With binary-encounter-Bethe (BEB) theory on Hartree-Fock orbitals with an ωB97M-V threshold, we obtain for gaseous Se(NH2)(NEtMe) (name: amido(ethylmethylamido)selenium) (remark: this method missed its lab check) a peak total electron-impact ionization cross section of 16.9 Å².
Calculations on Ru at the Ti position in rutile TiO2 (charge 0, spin 1, about D2h symmetry, nucleus: Ti with 6 O at 1.91 to 1.99 Å, 2.93 Å from the atom with the most spin, mean of 2 alike) with hybrid DFT (HSE06) (remark: hardly checked against measurements for such a metal) yield a principal ⁴⁷Ti hyperfine value (smallest in size) of -0.06 MHz, a principal ⁴⁷Ti hyperfine value (middle in size) of 0.39 MHz, a principal ⁴⁷Ti hyperfine value (largest in size) of 0.55 MHz and a core-polarization part of the isotropic ⁴⁷Ti hyperfine coupling of -0.07 MHz.
With rev-vdW-DF2//r²SCAN+rVV10, we obtain for the ligand transfer F* + SiHCl(CH3)2 → Cl* + SiHF(CH3)2, which hands Cl to a top Ga atom (originally bonded to 3 N and 3 F) on 3/4-ML F-covered GaN(0001) (ML = one F per top Ga) (1.40 nm^2 surface supercell) (remark: not checked against measurements; other bonds change too; the polar slab has an unscreened field) a reaction energy (from the most strongly bound state found to the separated products) of 1.15 eV.
With G0W0@ωB97X-D3(BJ)//ωB97X-D3(BJ), we obtain for gaseous CH2Cl2 (name: dichloromethane) (remark: not checked against measurements) a binding energy of occupied level 6 (counted from the highest, with levels of like energy grouped) of 21.8 eV, a binding energy of occupied level 7 (counted from the highest, with levels of like energy grouped) of 25.3 eV and a binding energy of occupied level 8 (counted from the highest, with levels of like energy grouped) of 28.2 eV.